HSE06 hybrid DFT run on NiCo₂, (001)-cut slab, film thickness ~10 Å, {100}-oriented with respect to the parent cubic axes, Rh in place of the outermost Co finished: net magnetization = 1.46 μ_B/atom
BEEF-vdW run on Ta₂La₃N₆ in I4/mmm, No. 139 finished: computed band gap E_g = 0.00 eV
HSE06+D3(BJ) run on Sn₂TaZrS₈ in P2/m, No. 10, neutral Zr on the Sn site (site 1 of 2), 24-atom supercell, referenced to the pure elements (remark: doubtful: it includes the strain energy of another functional's geometry) finished: ΔE_f = -3.06 eV
r2SCAN+D3(BJ) run on ZrTi2Mo in P4/mmm, V substituting for Ti, 1 in 16 finished: DOS within ~0.4 eV of E_F = 1.314 states/eV per atom
DFT-LDA run on CuNi3Sn2Sb in Cm finished: DOS within ~0.4 eV of E_F = 0.462 states/eV per atom
HSE06 hybrid DFT run on W2S3Te, Se substituting for S (site 2 of 3) in a sheet, 4.17% Se (remark: doubtful) finished: VBM depth below vacuum = 6.24 eV
HSE06 hybrid DFT run on ZnNiCoZr in F4̄3m, No. 216, neutral Ni on the Co site, 32-atom supercell, referenced to the pure elements (remark: doubtful: it includes the strain energy of another functional's geometry) finished: ΔE_f = -6.96 eV
SCAN+rVV10 run on Pd₃Ag₅Pt₂Nb₂ in Cm, No. 8 finished: DOS within ~0.4 eV of E_F = 0.555 states/eV per atom